Calculated properties

In6Mg2Sr (Immm, No. 71) by r²SCAN → C11 54.5 GPa, C12 26.5 GPa, C13 29.3 GPa, C22 76.1 GPa, C23 20.6 GPa, C33 95.6 GPa
AgPtMgSc (F-43m, No. 216) by r²SCAN → real part of the dielectric function at 633 nm -4.3, optical dielectric constant (imaginary part, 633 nm) 7.9